Relaxed structures from a DFT study of MgCp2 adsorbed on fluorinated anatase TiO2(101), with 5.2 terminal F and 5.2 bridging F per nm²

They can include metastable forms and reference structures, such as a clean host or a free molecule. Learned potentials proposed many of the starting structures, and made any amorphous part.

A slab (C10F24H10MgO84Ti48), relaxed in r2SCAN+rVV10 with the first 42 atoms held:
177
Lattice="11.3252 0 0 0 10.2475 0 0 0 36" pbc="T T F"
F 3.767 3.546 5.002
F 7.538 3.544 5.002
F 11.314 3.545 5
F 1.879 8.669 5.002
F 5.65 8.667 5.001
F 9.429 8.669 5.001
F 3.764 1.224 6.089
F 7.542 1.224 6.09
F 11.317 1.224 6.089
F 1.877 6.347 6.089
F 5.652 6.347 6.089
F 9.429 6.348 6.089
Ti 3.766 3.128 6.697
Ti 7.542 3.128 6.697
Ti 11.317 3.127 6.695
Ti 1.878 8.25 6.697
Ti 5.652 8.25 6.696
Ti 9.428 8.251 6.696
O 1.878 3.411 6.979
O 5.653 3.412 6.982
O 9.428 3.411 6.98
O 3.765 8.535 6.982
O 7.541 8.535 6.98
O 11.316 8.536 6.98
O 3.765 4.921 7.495
O 7.541 4.921 7.494
O 11.316 4.92 7.494
O 1.878 10.044 7.495
O 5.653 10.044 7.493
O 9.428 10.045 7.494
Ti 3.766 0.142 7.724
Ti 7.541 0.141 7.724
Ti 11.317 0.142 7.724
Ti 1.879 5.265 7.725
Ti 5.654 5.265 7.725
Ti 9.43 5.266 7.725
O 3.767 1.957 8.402
O 7.542 1.957 8.403
O 11.316 1.958 8.403
O 1.879 7.081 8.402
O 5.655 7.081 8.403
O 9.43 7.081 8.403
O 1.88 4.923 9.574
O 5.652 4.923 9.574
O 9.429 4.923 9.571
O 3.767 10.048 9.575
O 7.54 10.047 9.572
O 11.317 10.047 9.572
Ti 3.766 1.674 10.266
Ti 7.538 1.681 10.266
Ti 11.319 1.681 10.267
Ti 1.881 6.8 10.267
Ti 5.652 6.8 10.267
Ti 9.429 6.803 10.265
O 1.881 2.025 10.463
O 5.652 2.025 10.464
O 9.429 2.023 10.464
O 3.767 7.149 10.463
O 7.541 7.149 10.462
O 11.318 7.149 10.462
O 3.766 3.504 11.049
O 7.539 3.505 11.043
O 11.319 3.505 11.043
O 1.88 8.628 11.046
O 5.653 8.628 11.047
O 9.429 8.63 11.043
Ti 1.881 3.86 11.215
Ti 5.651 3.86 11.215
Ti 9.428 3.855 11.205
Ti 3.767 8.982 11.217
Ti 7.54 8.983 11.2
Ti 11.318 8.984 11.199
O 3.766 0.589 11.918
O 7.534 0.59 11.913
O 11.323 0.59 11.912
O 1.884 5.713 11.914
O 5.65 5.713 11.914
O 9.429 5.715 11.907
O 1.879 3.554 13.117
O 5.652 3.554 13.118
O 9.429 3.551 13.097
O 3.767 8.675 13.117
O 7.543 8.674 13.106
O 11.317 8.675 13.104
Ti 3.766 0.279 13.779
Ti 7.536 0.294 13.773
Ti 11.321 0.296 13.773
Ti 1.884 5.409 13.777
Ti 5.65 5.408 13.778
Ti 9.43 5.413 13.764
O 1.881 0.643 13.983
O 5.65 0.642 13.985
O 9.428 0.642 13.963
O 3.767 5.763 13.979
O 7.541 5.77 13.964
O 11.318 5.77 13.963
O 3.766 2.119 14.575
O 7.537 2.115 14.568
O 11.32 2.116 14.569
O 1.882 7.241 14.57
O 5.652 7.241 14.571
O 9.43 7.237 14.582
Ti 1.884 2.47 14.74
Ti 5.648 2.47 14.742
Ti 9.428 2.46 14.716
Ti 3.767 7.586 14.747
Ti 7.539 7.593 14.696
Ti 11.32 7.595 14.693
O 9.429 4.343 15.416
O 7.543 9.467 15.44
O 11.312 9.469 15.438
O 1.883 4.358 15.456
O 5.653 4.358 15.457
O 3.764 9.465 15.456
O 1.894 2.202 16.648
O 5.64 2.202 16.648
O 9.426 2.193 16.615
O 0.03 7.308 16.627
O 7.508 7.305 16.631
O 3.769 7.304 16.66
Ti 9.43 4.042 17.229
Ti 1.889 4.022 17.272
Ti 5.648 4.02 17.273
Ti 3.766 9.133 17.271
Ti 7.528 9.18 17.257
Ti 11.323 9.185 17.257
O 3.769 4.397 17.533
O 7.538 4.387 17.505
O 11.322 4.386 17.502
O 1.883 9.499 17.524
O 5.646 9.501 17.521
O 9.426 9.49 17.519
O 9.431 5.91 17.898
O 7.538 0.757 18.029
O 11.316 0.761 18.018
O 3.764 0.754 18.095
O 1.861 5.868 18.154
O 5.677 5.866 18.164
Ti 7.547 6.207 18.2
Ti 11.317 6.209 18.187
Ti 1.889 1.044 18.326
Ti 5.642 1.044 18.334
Ti 9.425 1.051 18.272
Ti 3.769 6.172 18.37
F 9.425 2.971 18.902
F 7.522 8.072 18.921
F 11.318 8.075 18.917
F 1.86 2.945 18.951
F 5.669 2.941 18.952
F 3.765 8.069 18.96
F 1.81 0.631 20.038
F 5.705 0.616 20.04
F 9.439 0.678 20.003
F 7.944 5.801 20.023
F 10.947 5.807 20.015
F 3.764 5.753 20.081
H 11.116 2.948 20.822
H 8.495 8.826 21.046
H 8.494 3.419 21.134
Mg 9.464 5.898 21.298
H 11.136 8.506 21.424
C 10.642 3.328 21.715
C 9.273 3.657 21.844
C 8.945 8.202 21.802
C 10.361 8.037 22.012
C 8.271 7.443 22.759
H 7.201 7.373 22.882
C 11.293 3.55 22.965
H 1.023 3.416 23.144
C 10.547 7.176 23.094
C 9.076 4.052 23.189
H 0.167 6.859 23.507
C 9.256 6.815 23.587
H 8.117 4.214 23.659
C 10.351 3.984 23.868
H 9.059 6.307 24.517
H 10.519 4.253 24.9

A slab (C10F24H10MgO84Ti48, net moment 2 μB), relaxed in r2SCAN+rVV10 with the first 42 atoms held:
177
Lattice="11.3252 0 0 0 10.2475 0 0 0 36" pbc="T T F"
F 3.767 3.546 5.002
F 7.538 3.544 5.002
F 11.314 3.545 5
F 1.879 8.669 5.002
F 5.65 8.667 5.001
F 9.429 8.669 5.001
F 3.764 1.224 6.089
F 7.542 1.224 6.09
F 11.317 1.224 6.089
F 1.877 6.347 6.089
F 5.652 6.347 6.089
F 9.429 6.348 6.089
Ti 3.766 3.128 6.697
Ti 7.542 3.128 6.697
Ti 11.317 3.127 6.695
Ti 1.878 8.25 6.697
Ti 5.652 8.25 6.696
Ti 9.428 8.251 6.696
O 1.878 3.411 6.979
O 5.653 3.412 6.982
O 9.428 3.411 6.98
O 3.765 8.535 6.982
O 7.541 8.535 6.98
O 11.316 8.536 6.98
O 3.765 4.921 7.495
O 7.541 4.921 7.494
O 11.316 4.92 7.494
O 1.878 10.044 7.495
O 5.653 10.044 7.493
O 9.428 10.045 7.494
Ti 3.766 0.142 7.724
Ti 7.541 0.141 7.724
Ti 11.317 0.142 7.724
Ti 1.879 5.265 7.725
Ti 5.654 5.265 7.725
Ti 9.43 5.266 7.725
O 3.767 1.957 8.402
O 7.542 1.957 8.403
O 11.316 1.958 8.403
O 1.879 7.081 8.402
O 5.655 7.081 8.403
O 9.43 7.081 8.403
O 1.881 4.923 9.573
O 5.652 4.923 9.573
O 9.429 4.924 9.569
O 3.767 10.048 9.575
O 7.541 10.046 9.572
O 11.317 10.047 9.572
Ti 3.768 1.673 10.266
Ti 7.539 1.679 10.266
Ti 11.321 1.679 10.266
Ti 1.882 6.801 10.266
Ti 5.653 6.801 10.267
Ti 9.43 6.805 10.265
O 1.882 2.024 10.464
O 5.653 2.023 10.465
O 9.43 2.021 10.464
O 3.768 7.149 10.462
O 7.542 7.149 10.462
O 11.319 7.15 10.461
O 3.768 3.505 11.046
O 7.54 3.506 11.037
O 11.32 3.506 11.038
O 1.881 8.628 11.046
O 5.654 8.628 11.047
O 9.43 8.63 11.045
Ti 1.883 3.86 11.215
Ti 5.653 3.86 11.216
Ti 9.43 3.854 11.203
Ti 3.768 8.982 11.22
Ti 7.541 8.983 11.206
Ti 11.32 8.983 11.204
O 0.001 0.59 11.913
O 3.768 0.589 11.919
O 7.535 0.589 11.914
O 1.885 5.713 11.912
O 5.652 5.713 11.913
O 9.431 5.716 11.904
O 1.881 3.556 13.114
O 5.655 3.556 13.115
O 9.431 3.552 13.09
O 3.769 8.675 13.117
O 7.543 8.675 13.11
O 11.32 8.675 13.107
Ti 3.769 0.278 13.78
Ti 7.539 0.291 13.775
Ti 11.324 0.293 13.774
Ti 1.886 5.411 13.776
Ti 5.653 5.411 13.777
Ti 9.432 5.417 13.761
O 1.884 0.639 13.988
O 5.654 0.639 13.989
O 9.431 0.64 13.96
O 3.77 5.766 13.976
O 7.544 5.772 13.963
O 11.32 5.772 13.962
O 3.769 2.12 14.567
O 7.539 2.117 14.56
O 11.324 2.118 14.56
O 1.884 7.242 14.571
O 5.655 7.241 14.572
O 9.432 7.237 14.582
Ti 1.887 2.47 14.74
Ti 5.651 2.47 14.741
Ti 9.431 2.46 14.709
Ti 7.542 7.593 14.71
Ti 11.322 7.594 14.705
Ti 3.77 7.586 14.751
O 9.432 4.342 15.404
O 7.556 9.469 15.445
O 11.307 9.471 15.443
O 1.887 4.359 15.452
O 5.655 4.359 15.454
O 3.769 9.465 15.455
O 1.897 2.205 16.641
O 5.643 2.205 16.642
O 9.432 2.194 16.602
O 0.031 7.311 16.63
O 7.511 7.309 16.636
O 3.772 7.304 16.66
Ti 9.434 4.054 17.22
Ti 1.891 4.026 17.27
Ti 5.653 4.026 17.271
Ti 3.77 9.138 17.272
Ti 0.005 9.179 17.262
Ti 7.534 9.175 17.264
O 0.002 4.388 17.495
O 3.772 4.402 17.53
O 7.541 4.389 17.498
O 1.888 9.502 17.52
O 5.651 9.501 17.522
O 9.431 9.478 17.552
O 9.435 5.918 17.868
O 7.543 0.761 18.017
O 11.321 0.763 18.013
O 3.77 0.757 18.086
O 1.863 5.868 18.156
O 5.682 5.866 18.166
Ti 7.557 6.2 18.222
Ti 11.316 6.203 18.209
Ti 1.891 1.046 18.327
Ti 5.649 1.045 18.329
Ti 9.431 1.064 18.258
Ti 3.773 6.172 18.371
F 1.868 2.945 18.943
F 5.675 2.944 18.945
F 9.43 2.989 18.875
F 0.04 8.068 18.923
F 7.498 8.064 18.93
F 3.769 8.072 18.958
F 1.826 0.623 20.033
F 5.71 0.623 20.035
F 9.434 0.749 19.996
F 7.983 5.775 20.011
F 10.912 5.782 20.003
F 3.767 5.756 20.081
H 9.4 8.686 20.375
H 10.823 2.998 20.962
H 8.127 2.997 21.051
C 9.44 8.228 21.348
Mg 9.465 5.786 21.42
C 10.221 3.458 21.73
H 0.31 8.088 21.721
C 8.779 3.458 21.776
H 7.282 7.984 21.851
C 8.315 7.861 22.134
C 10.628 7.92 22.07
C 10.694 4.139 22.848
C 8.382 4.136 22.926
H 0.405 4.302 23.106
H 7.368 4.293 23.259
C 8.796 7.355 23.342
C 10.248 7.391 23.298
C 9.565 4.551 23.615
H 10.906 7.096 24.1
H 8.202 7.038 24.185
H 9.598 5 24.595

A slab (C10F24H10MgO84Ti48, net moment 2 μB), relaxed in r2SCAN+rVV10 with the first 42 atoms held:
177
Lattice="11.3252 0 0 0 10.2475 0 0 0 36" pbc="T T F"
F 3.767 3.546 5.002
F 7.538 3.544 5.002
F 11.314 3.545 5
F 1.879 8.669 5.002
F 5.65 8.667 5.001
F 9.429 8.669 5.001
F 3.764 1.224 6.089
F 7.542 1.224 6.09
F 11.317 1.224 6.089
F 1.877 6.347 6.089
F 5.652 6.347 6.089
F 9.429 6.348 6.089
Ti 3.766 3.128 6.697
Ti 7.542 3.128 6.697
Ti 11.317 3.127 6.695
Ti 1.878 8.25 6.697
Ti 5.652 8.25 6.696
Ti 9.428 8.251 6.696
O 1.878 3.411 6.979
O 5.653 3.412 6.982
O 9.428 3.411 6.98
O 3.765 8.535 6.982
O 7.541 8.535 6.98
O 11.316 8.536 6.98
O 3.765 4.921 7.495
O 7.541 4.921 7.494
O 11.316 4.92 7.494
O 1.878 10.044 7.495
O 5.653 10.044 7.493
O 9.428 10.045 7.494
Ti 3.766 0.142 7.724
Ti 7.541 0.141 7.724
Ti 11.317 0.142 7.724
Ti 1.879 5.265 7.725
Ti 5.654 5.265 7.725
Ti 9.43 5.266 7.725
O 3.767 1.957 8.402
O 7.542 1.957 8.403
O 11.316 1.958 8.403
O 1.879 7.081 8.402
O 5.655 7.081 8.403
O 9.43 7.081 8.403
O 1.878 4.924 9.574
O 5.653 4.923 9.572
O 9.429 4.923 9.572
O 3.765 10.047 9.573
O 7.541 10.047 9.57
O 11.318 10.047 9.573
Ti 3.764 1.676 10.266
Ti 7.541 1.679 10.264
Ti 11.318 1.676 10.266
Ti 1.879 6.798 10.266
Ti 5.651 6.804 10.267
Ti 9.432 6.804 10.267
O 1.879 2.024 10.463
O 5.653 2.025 10.462
O 9.429 2.025 10.462
O 3.765 7.148 10.464
O 7.542 7.146 10.464
O 11.318 7.148 10.464
O 3.765 3.504 11.045
O 7.541 3.506 11.043
O 11.317 3.504 11.045
O 1.879 8.629 11.046
O 5.652 8.629 11.04
O 9.431 8.63 11.04
Ti 1.878 3.857 11.218
Ti 5.652 3.859 11.202
Ti 9.43 3.859 11.203
Ti 3.764 8.984 11.216
Ti 7.542 8.979 11.207
Ti 11.319 8.984 11.216
O 3.763 0.589 11.913
O 7.541 0.591 11.907
O 11.32 0.589 11.913
O 1.879 5.713 11.917
O 5.648 5.714 11.912
O 9.436 5.713 11.912
O 1.878 3.552 13.115
O 5.653 3.552 13.105
O 9.429 3.552 13.106
O 3.766 8.678 13.114
O 7.542 8.675 13.096
O 11.317 8.678 13.115
Ti 3.762 0.285 13.778
Ti 7.541 0.288 13.765
Ti 11.32 0.285 13.778
Ti 1.879 5.403 13.778
Ti 5.651 5.419 13.773
Ti 9.433 5.418 13.774
O 1.878 0.641 13.977
O 5.653 0.646 13.965
O 9.429 0.646 13.965
O 3.764 5.765 13.984
O 7.542 5.766 13.962
O 11.319 5.764 13.984
O 3.764 2.118 14.569
O 7.541 2.114 14.577
O 11.318 2.118 14.569
O 1.879 7.243 14.568
O 5.651 7.241 14.564
O 9.433 7.241 14.564
Ti 1.878 2.463 14.747
Ti 5.652 2.47 14.7
Ti 9.43 2.471 14.701
Ti 3.762 7.592 14.741
Ti 7.542 7.584 14.722
Ti 11.322 7.592 14.742
O 5.665 4.347 15.439
O 9.42 4.347 15.441
O 7.541 9.465 15.416
O 1.88 4.343 15.451
O 3.761 9.48 15.453
O 11.32 9.48 15.453
O 5.624 2.188 16.626
O 9.458 2.187 16.628
O 0.005 7.324 16.642
O 3.753 7.323 16.641
O 7.543 7.314 16.614
O 1.877 2.184 16.655
Ti 7.54 9.163 17.233
Ti 1.88 4.017 17.269
Ti 5.648 4.061 17.259
Ti 9.439 4.061 17.261
Ti 0 9.142 17.271
Ti 3.756 9.142 17.27
O 3.762 4.38 17.515
O 7.543 4.359 17.543
O 11.323 4.382 17.517
O 1.878 9.518 17.53
O 5.646 9.506 17.498
O 9.434 9.506 17.501
O 7.54 0.784 17.894
O 5.655 5.886 18.022
O 9.43 5.885 18.031
O 3.783 0.743 18.143
O 11.297 0.743 18.146
O 1.881 5.88 18.091
Ti 5.652 1.078 18.194
Ti 9.426 1.077 18.196
Ti 0.002 6.167 18.337
Ti 3.758 6.166 18.333
Ti 7.542 6.18 18.293
Ti 1.877 1.049 18.363
F 5.618 2.95 18.916
F 9.474 2.947 18.917
F 3.777 8.061 18.946
F 7.539 8.098 18.903
F 11.306 8.064 18.946
F 1.881 2.949 18.952
F 6.019 0.676 20.002
F 9.047 0.686 20.009
F 3.828 5.728 20.037
F 11.274 5.739 20.04
F 7.529 5.812 20.017
F 1.877 0.635 20.072
H 7.656 3.004 20.348
Mg 7.527 0.549 21.303
H 8.836 8.028 21.334
H 6.153 8.079 21.319
C 7.495 2.954 21.413
H 5.382 3.665 21.603
C 8.211 8.635 21.973
C 6.794 8.664 21.963
C 6.307 3.389 22.09
H 9.512 2.524 22.205
C 8.469 2.756 22.38
C 8.658 9.528 22.972
C 6.362 9.59 22.952
H 9.687 9.717 23.241
H 5.336 9.82 23.199
C 6.567 3.432 23.483
C 7.51 10.109 23.587
C 7.871 3.045 23.683
H 5.855 3.704 24.246
H 7.516 0.546 24.42
H 8.388 2.964 24.627

A slab (C10F24H10MgO84Ti48), relaxed in r2SCAN+rVV10 with the first 42 atoms held:
177
Lattice="11.3252 0 0 0 10.2475 0 0 0 36" pbc="T T F"
F 3.767 3.546 5.002
F 7.538 3.544 5.002
F 11.314 3.545 5
F 1.879 8.669 5.002
F 5.65 8.667 5.001
F 9.429 8.669 5.001
F 3.764 1.224 6.089
F 7.542 1.224 6.09
F 11.317 1.224 6.089
F 1.877 6.347 6.089
F 5.652 6.347 6.089
F 9.429 6.348 6.089
Ti 3.766 3.128 6.697
Ti 7.542 3.128 6.697
Ti 11.317 3.127 6.695
Ti 1.878 8.25 6.697
Ti 5.652 8.25 6.696
Ti 9.428 8.251 6.696
O 1.878 3.411 6.979
O 5.653 3.412 6.982
O 9.428 3.411 6.98
O 3.765 8.535 6.982
O 7.541 8.535 6.98
O 11.316 8.536 6.98
O 3.765 4.921 7.495
O 7.541 4.921 7.494
O 11.316 4.92 7.494
O 1.878 10.044 7.495
O 5.653 10.044 7.493
O 9.428 10.045 7.494
Ti 3.766 0.142 7.724
Ti 7.541 0.141 7.724
Ti 11.317 0.142 7.724
Ti 1.879 5.265 7.725
Ti 5.654 5.265 7.725
Ti 9.43 5.266 7.725
O 3.767 1.957 8.402
O 7.542 1.957 8.403
O 11.316 1.958 8.403
O 1.879 7.081 8.402
O 5.655 7.081 8.403
O 9.43 7.081 8.403
O 1.878 4.924 9.571
O 5.653 4.924 9.571
O 9.429 4.924 9.57
O 3.766 10.048 9.57
O 7.54 10.048 9.57
O 11.316 10.048 9.57
Ti 3.766 1.677 10.265
Ti 7.541 1.678 10.264
Ti 11.316 1.678 10.265
Ti 1.878 6.8 10.265
Ti 5.654 6.8 10.265
Ti 9.429 6.8 10.266
O 1.879 2.023 10.465
O 5.653 2.023 10.465
O 9.429 2.022 10.465
O 3.766 7.146 10.465
O 7.541 7.146 10.465
O 11.316 7.146 10.465
O 3.766 3.507 11.036
O 7.541 3.507 11.035
O 11.316 3.507 11.035
O 1.879 8.631 11.034
O 5.653 8.63 11.034
O 9.429 8.631 11.034
Ti 1.878 3.857 11.218
Ti 5.654 3.857 11.218
Ti 9.428 3.856 11.218
Ti 3.766 8.98 11.216
Ti 7.541 8.98 11.215
Ti 11.316 8.981 11.215
O 3.766 0.589 11.909
O 7.54 0.59 11.908
O 11.317 0.59 11.908
O 1.879 5.713 11.91
O 5.653 5.713 11.91
O 9.429 5.713 11.909
O 1.878 3.555 13.104
O 5.653 3.555 13.104
O 9.428 3.555 13.101
O 3.766 8.678 13.103
O 7.54 8.68 13.101
O 11.317 8.68 13.1
Ti 3.766 0.289 13.773
Ti 7.54 0.29 13.772
Ti 11.316 0.29 13.772
Ti 1.879 5.411 13.775
Ti 5.653 5.411 13.775
Ti 9.428 5.41 13.774
O 1.879 0.641 13.974
O 5.653 0.641 13.974
O 9.428 0.641 13.971
O 3.766 5.765 13.975
O 7.54 5.763 13.976
O 11.317 5.763 13.976
O 9.428 7.245 14.549
O 3.766 2.12 14.555
O 7.54 2.121 14.552
O 11.317 2.121 14.552
O 1.879 7.245 14.553
O 5.652 7.245 14.553
Ti 1.879 2.464 14.742
Ti 5.653 2.464 14.742
Ti 9.428 2.462 14.741
Ti 3.766 7.589 14.738
Ti 7.541 7.588 14.736
Ti 11.316 7.588 14.736
O 1.885 4.35 15.439
O 5.647 4.35 15.439
O 9.428 4.348 15.434
O 3.766 9.473 15.435
O 7.54 9.476 15.433
O 11.316 9.476 15.432
O 1.878 2.194 16.624
O 5.654 2.194 16.624
O 9.428 2.191 16.619
O 3.766 7.319 16.628
O 7.54 7.32 16.616
O 11.316 7.32 16.616
Ti 1.877 4.031 17.263
Ti 5.654 4.032 17.264
Ti 9.428 4.025 17.257
Ti 3.766 9.167 17.26
Ti 7.543 9.161 17.255
Ti 11.313 9.161 17.255
O 3.765 4.372 17.529
O 7.54 4.368 17.509
O 11.316 4.368 17.509
O 1.876 9.496 17.516
O 5.655 9.496 17.517
O 9.428 9.499 17.51
O 3.766 0.761 18.034
O 7.54 0.759 18.045
O 11.316 0.758 18.046
O 1.878 5.883 18.041
O 5.653 5.883 18.041
O 9.428 5.88 18.026
Ti 1.876 1.043 18.314
Ti 5.655 1.043 18.314
Ti 9.428 1.041 18.326
Ti 3.766 6.173 18.298
Ti 7.546 6.164 18.301
Ti 11.311 6.164 18.3
F 1.875 2.942 18.925
F 5.656 2.943 18.925
F 9.428 2.942 18.92
F 3.765 8.087 18.924
F 7.547 8.069 18.912
F 11.309 8.069 18.911
F 1.894 0.614 20.025
F 5.637 0.615 20.025
F 9.428 0.619 20.028
F 7.543 5.749 20.01
F 11.312 5.748 20.009
F 3.765 5.814 20.037
H 1.51 8.162 20.713
H 6.011 8.167 20.713
C 1.658 8.017 21.771
C 5.862 8.023 21.771
H 1.552 5.791 21.994
H 5.975 5.797 21.996
C 1.679 6.757 22.457
C 5.845 6.763 22.458
H 1.829 10.097 22.521
H 5.684 10.103 22.519
Mg 3.76 7.749 22.68
C 1.818 9.038 22.727
C 5.699 9.044 22.726
C 1.855 7.015 23.831
C 5.668 7.021 23.832
C 1.936 8.423 24.006
C 5.583 8.43 24.006
H 1.904 6.275 24.615
H 5.621 6.282 24.617
H 2.054 8.939 24.948
H 5.463 8.946 24.947
